Computed values

LiSr2CuH6 (space group I4/mmm) by DFT-r2SCAN => total magnetic moment per atom 0.0 Bohr magnetons per atom
tetragonal Al2ScSi (space group I4/mmm) by DFT-r2SCAN => total magnetic moment per atom 0.0 Bohr magnetons per atom
tetragonal BaBeS2 (space group I-4m2) by r²SCAN+rVV10 => total magnetic moment per atom 0.0 Bohr magnetons per atom
cubic Sn3Y4 (space group I-43d) by DFT-r2SCAN => total magnetic moment per atom 0.0 Bohr magnetons per atom
KPdPb (space group P4/nmm) by DFT-r2SCAN => total magnetic moment per atom 0.0 Bohr magnetons per atom
orthorhombic BaLiSn3 (space group Pnma) by DFT-r2SCAN => total magnetic moment per atom 0.0 Bohr magnetons per atom
BaGa4B5 (space group P4/mmm) by DFT-r2SCAN => total magnetic moment per atom 0.0 Bohr magnetons per atom
monoclinic B3InLi5 (space group C2/m) by DFT-r2SCAN => total magnetic moment per atom 0.0 Bohr magnetons per atom
NaLi4CuN2 (space group P6/mmm) by DFT-r2SCAN => total magnetic moment per atom 0.0 Bohr magnetons per atom
Bi2Br3Cl3 (space group P-3) by r²SCAN+rVV10 => total magnetic moment per atom 0.0 Bohr magnetons per atom
CeRu3B2 (space group P6/mmm) by DFT-r2SCAN => total magnetic moment per atom 0.0 Bohr magnetons per atom
monoclinic O6RhSr2Ta (space group P21/c) by DFT-r2SCAN => total magnetic moment per atom 0.0 Bohr magnetons per atom